Calculated properties

a dielectric-dependent hybrid + SOC gives the SrHfxTi1−xO3 (x = 0.25)/BaTiO3 heterojunction on BaTiO3(001) (remark: this method failed a lab check: barrier for electrons) a ΔE_c (BaTiO3 relative to SrHf0.25Ti0.75O3) of -0.241 eV. HSE06 + SOC predicts that the In0.125Al0.3125Ga0.5625N/InxGa1−xN (x = 0.1875) heterojunction on ZnO(0001) has a ΔE_c (In0.1875Ga0.8125N relative to In0.125Al0.3125Ga0.5625N) of -0.505 eV, a calculated E_g(In0.125Al0.3125Ga0.5625N) of 3.187 eV and a calculated E_g(In0.1875Ga0.8125N) of 2.402 eV. a dielectric-dependent hybrid + SOC gives Sr0.5Pb0.5TiO3/KNb0.75Sb0.25O3 on SrTiO3(001) (remark: this method failed a lab check: barrier for electrons) a ΔE_c (KNb0.75Sb0.25O3 relative to Sr0.5Pb0.5TiO3) of -0.627 eV. DFT-r2SCAN predicts that Al on F-terminated diamond(110) has a specific interfacial energy of -3.66 J/m2. r2SCAN+rVV10 gives P-4m2 AlInP2(100) [zincblende (110)] on R-3m CaGa2As2(11-20) a separation work of 1.04 J/m2, a shortest interfacial contact distance of 2.32 Å and an interface dipole of 0.86 eV. dielectric-dependent PBE0 gives amorphous Sr0.7Al0.3O1.15 on GaN (remark: a learned potential made the glass) a calculated E_g,ins of 5.283 eV. r2SCAN+rVV10 predicts that a film of CrN(100) on CdSnP2(100) has a separation work of 0.70 J/m2, a shortest interfacial contact distance of 2.36 Å and an interface dipole of -0.52 eV. DFT-r2SCAN predicts that H as an interstitial at the interface of Al(001) on GaAs(001), ending in As (1.56×10¹⁴ per cm²) (remark: an idealized interface; this method failed its lab check on Si and Ge) has an interface segregation energy with respect to a bulk-like site in GaAs of -1.80 eV, an E_seg (from bulk Al) of -0.68 eV, an energy to move the impurity from the GaAs interior to the aluminum interior of -1.12 eV and a ΔΦ_Bn (doped − undoped) of 0.02 eV. HSE06 + SOC predicts that the Zn0.6875Mg0.3125S0.4375Se0.5625/Zn0.5625Cd0.4375S0.8125Te0.1875 heterojunction on GaAs(001) has a ΔE_c (Zn0.5625Cd0.4375S0.8125Te0.1875 relative to Zn0.6875Mg0.3125S0.4375Se0.5625) of -0.485 eV, a ΔE_v (Zn0.6875Mg0.3125S0.4375Se0.5625 relative to Zn0.5625Cd0.4375S0.8125Te0.1875) of -0.409 eV, a calculated E_g(Zn0.6875Mg0.3125S0.4375Se0.5625) of 2.893 eV and a calculated E_g(Zn0.5625Cd0.4375S0.8125Te0.1875) of 1.999 eV. r2SCAN+rVV10 predicts that a film of LaLuO3(100) on Fe(110) (remark: this method missed its lab check) has a high-frequency relative permittivity ε_∞ of the film normal to the interface of 4.44. r2SCAN+rVV10 gives a film of TaMoN(001) on Zr2Ni(101) a separation work of 3.17 J/m2, a shortest interfacial contact distance of 2.11 Å and a Φ(TaMoN) − Φ(Zr2Ni) of -0.66 eV. r2SCAN+rVV10 gives GaSe monolayer supported on Nb(100) (remark: the sheet didn't stay whole) a work of adhesion W_adh for rigid separation of 5.229 J/m2, a vertical distance between the monolayer and the surface of 1.606 Å, a WF of the contact of 3.676 eV and a ΔE_vac on adding the sheet of 1.299 eV.